Relaxed structures from a DFT study of interstitial C at the 1/2⟨110⟩ 60° dislocation in Pt (Fm-3m)

They can include metastable forms and reference structures, such as a clean host or a free molecule. Learned potentials proposed many of the starting structures, and made any amorphous part.

The defect in the dipole's cell (CPt630), relaxed in PBEsol with the first 414 atoms held:
631
Lattice="42.2779 0 -0.6929 1.1936 27.1104 0.6847 0 0 8.3149" pbc="T T T"
Pt 19.886 1.14 -0.294
Pt 40.86 10.074 -0.264
Pt 42.398 12.442 -0.335
Pt 14.929 1.365 -0.198
Pt 23.306 5.441 -0.23
Pt 25.012 7.633 -0.173
Pt 39.349 7.726 -0.17
Pt 36.134 9.88 -0.16
Pt 37.696 12.225 -0.211
Pt 41.211 3.319 -0.053
Pt 37.839 5.403 -0.083
Pt 29.799 7.508 -0.136
Pt 34.577 7.553 -0.115
Pt 31.403 9.778 -0.118
Pt 26.667 9.852 -0.117
Pt 23.578 12.271 -0.046
Pt 20.491 14.74 0.061
Pt 22.11 16.962 0.119
Pt 6.497 8.136 0.16
Pt 19.104 19.406 0.208
Pt 20.867 21.591 0.25
Pt 3.283 10.302 0.276
Pt 1.832 7.935 0.397
Pt 19.376 26.111 0.375
Pt 3.902 3.552 0.641
Pt 0.425 5.613 0.55
Pt 2.385 1.282 0.67
Pt 5.384 5.79 0.67
Pt 7.409 1.505 0.841
Pt 17.409 1.259 1.143
Pt 40.049 12.33 1.115
Pt 41.607 14.702 1.062
Pt 12.444 1.446 1.191
Pt 19.124 3.394 1.151
Pt 9.064 3.68 1.159
Pt 25.738 5.352 1.16
Pt 20.866 5.542 1.173
Pt 15.929 5.752 1.247
Pt 27.405 7.556 1.227
Pt 22.625 7.728 1.214
Pt 41.734 7.829 1.162
Pt 38.498 9.97 1.181
Pt 14.135 3.605 1.255
Pt 35.419 5.313 1.308
Pt 40.266 5.507 1.277
Pt 10.762 5.854 1.346
Pt 32.19 7.507 1.269
Pt 36.963 7.631 1.253
Pt 17.899 7.949 1.26
Pt 13.284 8.148 1.343
Pt 29.034 9.793 1.27
Pt 33.769 9.811 1.255
Pt 24.306 9.941 1.27
Pt 19.616 10.17 1.302
Pt 25.925 12.167 1.324
Pt 42.171 1.156 1.377
Pt 38.747 3.204 1.353
Pt 8.763 8.133 1.436
Pt 14.958 10.408 1.369
Pt 21.236 12.392 1.36
Pt 16.558 12.638 1.411
Pt 22.828 14.614 1.423
Pt 2.049 26.11 1.411
Pt 7.009 26.345 1.436
Pt 10.299 10.499 1.458
Pt 11.866 12.784 1.473
Pt 18.149 14.861 1.467
Pt 13.451 15.044 1.499
Pt 8.742 15.061 1.545
Pt 19.773 17.083 1.526
Pt 15.062 17.283 1.539
Pt 10.327 17.362 1.539
Pt 7.154 19.589 1.536
Pt 3.893 21.74 1.505
Pt 8.726 21.892 1.52
Pt 5.439 24.047 1.453
Pt 5.625 10.413 1.583
Pt 7.17 12.741 1.56
Pt 4.032 14.919 1.631
Pt 5.595 17.263 1.58
Pt 2.381 19.417 1.591
Pt 16.719 19.502 1.596
Pt 11.931 19.631 1.558
Pt 13.566 21.857 1.617
Pt 10.327 24.161 1.561
Pt 4.186 8.041 1.68
Pt 0.937 10.184 1.742
Pt 2.468 12.557 1.679
Pt 0.869 17.07 1.684
Pt 18.426 21.693 1.653
Pt 20.14 23.853 1.695
Pt 15.229 24.049 1.711
Pt 11.971 26.372 1.709
Pt 16.908 26.219 1.792
Pt 2.878 5.714 1.933
Pt 1.406 3.435 2.005
Pt 4.893 1.414 2.082
Pt 6.46 3.672 2.175
Pt 42.398 12.442 2.437
Pt 19.886 1.14 2.478
Pt 9.943 1.492 2.474
Pt 21.594 3.28 2.498
Pt 23.306 5.441 2.541
Pt 40.859 10.074 2.507
Pt 14.929 1.365 2.573
Pt 16.637 3.508 2.587
Pt 18.411 5.65 2.59
Pt 8.079 5.824 2.644
Pt 29.799 7.508 2.636
Pt 25.012 7.633 2.599
Pt 39.349 7.726 2.602
Pt 20.252 7.835 2.617
Pt 36.134 9.88 2.612
Pt 37.696 12.225 2.561
Pt 41.211 3.319 2.719
Pt 11.615 3.668 2.662
Pt 37.839 5.403 2.688
Pt 13.394 5.828 2.683
Pt 34.577 7.553 2.657
Pt 15.576 8.061 2.684
Pt 31.403 9.778 2.654
Pt 26.667 9.852 2.654
Pt 21.955 10.049 2.667
Pt 17.285 10.295 2.717
Pt 23.578 12.271 2.726
Pt 11.017 8.177 2.773
Pt 12.629 10.482 2.798
Pt 18.898 12.518 2.77
Pt 14.214 12.732 2.826
Pt 20.491 14.74 2.833
Pt 2.986 23.939 2.84
Pt 4.534 26.236 2.789
Pt 6.497 8.136 2.932
Pt 7.97 10.47 2.898
Pt 9.519 12.784 2.899
Pt 15.803 14.967 2.87
Pt 11.096 15.078 2.904
Pt 22.11 16.962 2.891
Pt 17.423 17.193 2.923
Pt 7.96 17.331 2.938
Pt 12.695 17.344 2.923
Pt 4.767 19.512 2.939
Pt 9.541 19.634 2.925
Pt 1.466 21.637 2.916
Pt 6.312 21.83 2.886
Pt 11.142 21.902 2.95
Pt 7.883 24.131 2.87
Pt 9.486 26.403 2.935
Pt 3.283 10.302 3.048
Pt 4.817 12.664 3.001
Pt 6.387 15.004 2.968
Pt 3.231 17.173 3.01
Pt 19.104 19.406 2.98
Pt 14.325 19.58 2.967
Pt 20.867 21.591 3.021
Pt 15.994 21.783 3.035
Pt 12.779 24.121 3.044
Pt 1.679 14.814 3.077
Pt 17.681 23.958 3.103
Pt 19.376 26.111 3.147
Pt 1.832 7.935 3.169
Pt 14.443 26.308 3.173
Pt 0.425 5.613 3.322
Pt 2.385 1.282 3.441
Pt 3.902 3.552 3.412
Pt 5.385 5.79 3.442
Pt 7.409 1.505 3.613
Pt 41.607 14.702 3.833
Pt 17.409 1.259 3.915
Pt 19.124 3.394 3.923
Pt 9.064 3.68 3.931
Pt 25.738 5.352 3.931
Pt 20.866 5.543 3.944
Pt 41.734 7.829 3.933
Pt 40.049 12.33 3.886
Pt 12.444 1.446 3.963
Pt 14.135 3.605 4.027
Pt 40.266 5.507 4.048
Pt 15.929 5.752 4.018
Pt 32.19 7.507 4.04
Pt 27.405 7.556 3.998
Pt 36.963 7.631 4.025
Pt 22.625 7.728 3.986
Pt 17.9 7.949 4.032
Pt 29.034 9.793 4.042
Pt 33.769 9.811 4.026
Pt 24.306 9.941 4.042
Pt 38.498 9.97 3.953
Pt 42.171 1.156 4.149
Pt 38.747 3.204 4.125
Pt 35.419 5.313 4.079
Pt 10.763 5.854 4.118
Pt 13.284 8.148 4.114
Pt 19.616 10.17 4.074
Pt 14.958 10.408 4.14
Pt 25.925 12.167 4.095
Pt 21.236 12.392 4.132
Pt 8.763 8.133 4.208
Pt 10.299 10.499 4.23
Pt 16.558 12.638 4.183
Pt 11.866 12.784 4.245
Pt 22.828 14.614 4.195
Pt 18.149 14.861 4.239
Pt 5.439 24.047 4.225
Pt 2.049 26.11 4.182
Pt 7.009 26.345 4.208
Pt 7.17 12.741 4.331
Pt 13.451 15.044 4.271
Pt 8.742 15.061 4.316
Pt 19.773 17.083 4.298
Pt 15.062 17.283 4.311
Pt 10.327 17.362 4.311
Pt 7.153 19.589 4.308
Pt 11.931 19.631 4.33
Pt 3.893 21.74 4.277
Pt 8.726 21.892 4.292
Pt 10.327 24.161 4.332
Pt 5.625 10.413 4.355
Pt 2.468 12.557 4.45
Pt 4.032 14.919 4.403
Pt 5.595 17.263 4.352
Pt 2.381 19.417 4.362
Pt 16.719 19.502 4.367
Pt 18.426 21.693 4.425
Pt 13.566 21.857 4.389
Pt 4.186 8.041 4.452
Pt 0.937 10.184 4.514
Pt 0.869 17.07 4.456
Pt 20.14 23.853 4.467
Pt 15.229 24.049 4.482
Pt 11.971 26.372 4.48
Pt 16.908 26.219 4.564
Pt 2.878 5.714 4.705
Pt 1.406 3.435 4.777
Pt 4.894 1.414 4.854
Pt 6.46 3.672 4.947
Pt 19.886 1.14 5.25
Pt 9.943 1.492 5.246
Pt 42.398 12.442 5.208
Pt 14.929 1.365 5.345
Pt 21.594 3.28 5.27
Pt 23.306 5.441 5.313
Pt 40.859 10.074 5.279
Pt 37.696 12.225 5.332
Pt 16.638 3.508 5.359
Pt 11.615 3.668 5.433
Pt 18.412 5.65 5.362
Pt 8.079 5.824 5.416
Pt 29.799 7.508 5.408
Pt 25.012 7.633 5.37
Pt 34.577 7.553 5.428
Pt 39.349 7.726 5.373
Pt 20.252 7.835 5.389
Pt 31.403 9.778 5.425
Pt 26.667 9.852 5.426
Pt 36.134 9.88 5.384
Pt 21.955 10.049 5.439
Pt 41.211 3.319 5.491
Pt 37.839 5.403 5.46
Pt 13.394 5.828 5.455
Pt 15.576 8.061 5.456
Pt 11.017 8.177 5.545
Pt 17.285 10.295 5.489
Pt 23.578 12.271 5.498
Pt 18.898 12.518 5.542
Pt 12.629 10.482 5.569
Pt 14.214 12.732 5.597
Pt 20.491 14.74 5.604
Pt 15.803 14.967 5.641
Pt 2.986 23.939 5.612
Pt 7.883 24.131 5.642
Pt 4.534 26.236 5.56
Pt 6.497 8.136 5.703
Pt 7.97 10.47 5.67
Pt 9.519 12.784 5.67
Pt 6.387 15.004 5.739
Pt 11.096 15.078 5.675
Pt 22.11 16.962 5.663
Pt 17.423 17.193 5.695
Pt 7.96 17.331 5.71
Pt 12.695 17.344 5.695
Pt 4.767 19.512 5.711
Pt 9.541 19.634 5.697
Pt 14.325 19.58 5.739
Pt 1.465 21.637 5.688
Pt 6.312 21.83 5.658
Pt 11.142 21.902 5.722
Pt 9.486 26.403 5.706
Pt 3.283 10.302 5.819
Pt 4.817 12.664 5.772
Pt 1.679 14.814 5.848
Pt 3.231 17.173 5.782
Pt 19.104 19.406 5.751
Pt 20.867 21.591 5.793
Pt 15.994 21.783 5.807
Pt 12.779 24.121 5.815
Pt 1.832 7.935 5.94
Pt 17.68 23.958 5.875
Pt 19.376 26.111 5.919
Pt 14.443 26.308 5.944
Pt 0.425 5.613 6.093
Pt 2.385 1.282 6.213
Pt 3.902 3.552 6.184
Pt 5.385 5.79 6.213
Pt 7.409 1.505 6.384
Pt 41.607 14.702 6.605
Pt 17.409 1.259 6.687
Pt 12.444 1.446 6.735
Pt 19.124 3.394 6.695
Pt 9.064 3.68 6.702
Pt 25.738 5.352 6.703
Pt 20.866 5.543 6.716
Pt 41.734 7.829 6.705
Pt 38.498 9.97 6.725
Pt 40.049 12.33 6.658
Pt 14.135 3.605 6.798
Pt 40.266 5.507 6.82
Pt 15.929 5.752 6.79
Pt 32.19 7.507 6.812
Pt 27.405 7.556 6.77
Pt 36.963 7.631 6.797
Pt 22.625 7.728 6.758
Pt 17.9 7.949 6.803
Pt 29.034 9.793 6.814
Pt 33.769 9.811 6.798
Pt 24.306 9.941 6.814
Pt 19.616 10.17 6.846
Pt 42.171 1.156 6.921
Pt 38.747 3.204 6.897
Pt 35.419 5.313 6.851
Pt 10.762 5.854 6.889
Pt 13.284 8.148 6.886
Pt 14.958 10.408 6.912
Pt 25.925 12.167 6.867
Pt 21.236 12.392 6.904
Pt 8.763 8.133 6.98
Pt 10.299 10.499 7.002
Pt 16.558 12.638 6.954
Pt 11.866 12.784 7.017
Pt 22.828 14.614 6.966
Pt 18.149 14.861 7.011
Pt 13.451 15.044 7.042
Pt 3.893 21.74 7.048
Pt 5.439 24.047 6.996
Pt 2.049 26.11 6.954
Pt 7.009 26.345 6.979
Pt 5.625 10.413 7.126
Pt 7.17 12.741 7.103
Pt 8.742 15.061 7.088
Pt 19.773 17.083 7.07
Pt 5.595 17.263 7.123
Pt 15.062 17.283 7.083
Pt 10.327 17.362 7.083
Pt 2.381 19.417 7.134
Pt 16.719 19.502 7.139
Pt 7.153 19.589 7.08
Pt 11.931 19.631 7.101
Pt 8.726 21.892 7.063
Pt 10.327 24.161 7.104
Pt 4.186 8.041 7.224
Pt 2.468 12.557 7.222
Pt 4.032 14.919 7.174
Pt 0.869 17.07 7.227
Pt 18.426 21.693 7.196
Pt 13.566 21.857 7.16
Pt 20.14 23.853 7.239
Pt 0.937 10.184 7.286
Pt 15.229 24.049 7.254
Pt 16.908 26.219 7.336
Pt 11.971 26.372 7.252
Pt 1.406 3.435 7.549
Pt 2.878 5.714 7.477
Pt 4.893 1.414 7.625
Pt 6.46 3.672 7.718
Pt 9.943 1.492 8.018
Pt 21.594 3.28 8.042
Pt 16.637 3.508 8.131
Pt 18.411 5.65 8.134
Pt 11.615 3.668 8.205
Pt 8.079 5.824 8.187
Pt 13.393 5.828 8.227
Pt 20.252 7.835 8.16
Pt 15.576 8.061 8.227
Pt 21.955 10.049 8.211
Pt 11.017 8.177 8.317
Pt 17.285 10.295 8.261
Pt 12.629 10.482 8.341
Pt 18.898 12.518 8.314
Pt 4.533 26.236 8.332
Pt 7.97 10.47 8.442
Pt 14.214 12.732 8.369
Pt 9.519 12.784 8.442
Pt 15.803 14.967 8.413
Pt 11.096 15.078 8.447
Pt 6.312 21.83 8.429
Pt 2.986 23.939 8.384
Pt 7.883 24.131 8.414
Pt 4.817 12.664 8.544
Pt 6.387 15.004 8.511
Pt 17.423 17.193 8.467
Pt 7.96 17.331 8.482
Pt 12.695 17.344 8.467
Pt 4.767 19.512 8.483
Pt 9.541 19.634 8.468
Pt 14.325 19.58 8.511
Pt 1.465 21.637 8.46
Pt 11.142 21.902 8.493
Pt 9.485 26.403 8.478
Pt 1.679 14.814 8.62
Pt 3.231 17.173 8.554
Pt 15.994 21.783 8.578
Pt 17.68 23.958 8.647
Pt 12.779 24.121 8.587
Pt 14.443 26.308 8.716
Pt 24.825 0.925 -0.359
Pt 26.509 3.088 -0.264
Pt 39.261 14.588 -0.263
Pt 29.773 0.743 -0.191
Pt 28.169 5.274 -0.173
Pt 31.405 2.974 -0.094
Pt 33.002 5.253 -0.089
Pt 28.274 12.091 -0.078
Pt 32.985 12.071 -0.126
Pt 29.855 14.348 -0.057
Pt 34.562 14.383 -0.146
Pt 31.42 16.621 -0.053
Pt 34.725 0.82 0.001
Pt 39.697 1.043 0.008
Pt 36.29 3.107 -0.03
Pt 25.167 14.495 0.009
Pt 26.763 16.728 0.046
Pt 28.427 18.992 0.066
Pt 31.173 21.276 0.075
Pt 23.816 19.18 0.155
Pt 25.761 21.383 0.159
Pt 22.604 23.747 0.267
Pt 29.277 25.704 0.269
Pt 24.32 25.885 0.275
Pt 32.75 23.462 0.519
Pt 34.353 25.652 0.674
Pt 39.374 25.887 0.743
Pt 36.46 21.338 0.836
Pt 37.883 23.621 0.788
Pt 42.806 23.826 0.779
Pt 41.318 21.53 0.867
Pt 22.357 1.027 1.046
Pt 39.9 19.205 1.008
Pt 27.294 0.828 1.065
Pt 24.054 3.179 1.097
Pt 38.443 16.843 1.128
Pt 28.963 3.002 1.207
Pt 35.343 12.131 1.223
Pt 36.914 14.476 1.184
Pt 35.226 18.972 1.19
Pt 32.247 0.729 1.328
Pt 33.84 3.017 1.34
Pt 30.589 5.234 1.264
Pt 30.627 12.055 1.288
Pt 32.204 14.335 1.287
Pt 33.763 16.622 1.266
Pt 37.21 0.931 1.401
Pt 27.509 14.402 1.365
Pt 29.087 16.646 1.389
Pt 30.689 18.928 1.393
Pt 24.44 16.838 1.472
Pt 26.137 19.072 1.501
Pt 28.194 21.297 1.485
Pt 21.468 19.294 1.574
Pt 23.293 21.482 1.598
Pt 29.984 23.513 1.565
Pt 25.071 23.632 1.598
Pt 26.793 25.778 1.627
Pt 21.845 25.998 1.713
C 32.206 21.935 1.76
Pt 31.788 25.617 1.887
Pt 33.995 21.22 2.106
Pt 35.396 23.515 2.116
Pt 36.874 25.776 2.121
Pt 41.849 25.992 2.12
Pt 40.341 23.718 2.18
Pt 42.275 19.312 2.332
Pt 38.878 21.431 2.27
Pt 24.825 0.921 2.412
Pt 40.791 16.958 2.44
Pt 26.508 3.085 2.507
Pt 39.26 14.588 2.508
Pt 37.541 19.098 2.478
Pt 29.772 0.734 2.587
Pt 28.169 5.272 2.599
Pt 32.985 12.07 2.647
Pt 34.562 14.379 2.626
Pt 36.101 16.725 2.592
Pt 31.403 2.97 2.677
Pt 36.286 3.102 2.742
Pt 33.002 5.251 2.683
Pt 28.273 12.088 2.694
Pt 29.853 14.341 2.716
Pt 31.419 16.602 2.725
Pt 32.938 18.884 2.694
Pt 34.715 0.812 2.775
Pt 39.694 1.041 2.78
Pt 25.167 14.496 2.781
Pt 26.765 16.731 2.82
Pt 28.434 18.996 2.843
Pt 30.672 21.281 2.848
Pt 23.814 19.179 2.928
Pt 25.727 21.378 2.946
Pt 27.537 23.53 2.949
Pt 22.601 23.746 3.04
Pt 24.318 25.883 3.046
Pt 29.265 25.693 3.072
Pt 32.709 23.349 3.312
Pt 34.332 25.628 3.438
Pt 39.366 25.884 3.515
Pt 36.423 21.345 3.627
Pt 41.313 21.529 3.636
Pt 37.869 23.615 3.566
Pt 42.803 23.825 3.55
Pt 27.292 0.823 3.839
Pt 22.357 1.027 3.817
Pt 39.9 19.204 3.778
Pt 24.053 3.18 3.867
Pt 38.443 16.845 3.899
Pt 28.961 3.001 3.977
Pt 30.589 5.234 4.035
Pt 35.343 12.133 3.996
Pt 36.913 14.48 3.956
Pt 35.206 18.999 3.979
Pt 32.24 0.723 4.096
Pt 33.839 3.015 4.111
Pt 30.627 12.054 4.061
Pt 32.205 14.332 4.061
Pt 27.509 14.404 4.136
Pt 33.764 16.623 4.05
Pt 37.207 0.928 4.172
Pt 29.091 16.653 4.159
Pt 24.439 16.837 4.244
Pt 30.695 18.952 4.176
Pt 26.138 19.076 4.274
Pt 21.469 19.295 4.347
Pt 28.243 21.308 4.302
Pt 23.295 21.484 4.374
Pt 30.069 23.461 4.386
Pt 25.074 23.633 4.375
Pt 26.791 25.778 4.406
Pt 21.845 25.998 4.485
Pt 31.81 25.578 4.642
Pt 33.891 21.288 4.862
Pt 35.353 23.515 4.89
Pt 36.866 25.768 4.892
Pt 41.848 25.993 4.89
Pt 38.887 21.429 5.042
Pt 40.341 23.718 4.951
Pt 42.276 19.312 5.102
Pt 24.823 0.927 5.183
Pt 40.791 16.957 5.212
Pt 37.541 19.103 5.244
Pt 29.772 0.743 5.349
Pt 26.508 3.088 5.277
Pt 39.261 14.588 5.279
Pt 31.405 2.973 5.447
Pt 28.169 5.274 5.37
Pt 32.985 12.071 5.419
Pt 34.562 14.385 5.4
Pt 36.103 16.735 5.362
Pt 34.721 0.817 5.544
Pt 36.289 3.105 5.513
Pt 33.003 5.252 5.454
Pt 28.274 12.091 5.466
Pt 29.855 14.348 5.488
Pt 31.421 16.618 5.496
Pt 32.924 18.932 5.476
Pt 39.695 1.043 5.551
Pt 25.168 14.496 5.553
Pt 26.764 16.729 5.59
Pt 28.425 18.99 5.614
Pt 31.12 21.291 5.613
Pt 23.818 19.182 5.7
Pt 25.762 21.384 5.722
Pt 27.573 23.534 5.724
Pt 22.605 23.746 5.812
Pt 29.291 25.685 5.835
Pt 24.32 25.886 5.818
Pt 32.771 23.417 6.074
Pt 34.348 25.653 6.217
Pt 37.879 23.62 6.332
Pt 42.806 23.827 6.321
Pt 39.371 25.886 6.286
Pt 36.439 21.351 6.389
Pt 41.324 21.53 6.409
Pt 39.903 19.204 6.549
Pt 27.293 0.836 6.605
Pt 22.358 1.028 6.589
Pt 24.054 3.18 6.64
Pt 28.963 3.005 6.75
Pt 36.915 14.478 6.726
Pt 38.445 16.843 6.669
Pt 35.212 19.004 6.744
Pt 30.589 5.235 6.807
Pt 30.628 12.058 6.832
Pt 35.343 12.135 6.767
Pt 32.206 14.339 6.833
Pt 33.765 16.64 6.816
Pt 32.247 0.736 6.871
Pt 37.212 0.932 6.944
Pt 33.842 3.019 6.882
Pt 27.51 14.404 6.908
Pt 29.091 16.657 6.932
Pt 30.676 18.978 6.937
Pt 24.439 16.836 7.015
Pt 26.139 19.077 7.045
Pt 28.378 21.318 7.046
Pt 21.47 19.296 7.117
Pt 23.305 21.486 7.145
Pt 30.144 23.448 7.121
Pt 25.083 23.638 7.143
Pt 26.797 25.787 7.17
Pt 21.846 25.998 7.257
Pt 31.808 25.618 7.41
Pt 33.943 21.295 7.592
Pt 35.387 23.526 7.658
Pt 40.349 23.72 7.723
Pt 36.881 25.776 7.664
Pt 41.851 25.994 7.662
Pt 38.896 21.43 7.807
Pt 42.276 19.311 7.876
Pt 40.791 16.958 7.984
Pt 37.547 19.095 8.013
Pt 36.106 16.723 8.129
Pt 32.927 18.939 8.24
Pt 27.566 23.536 8.466
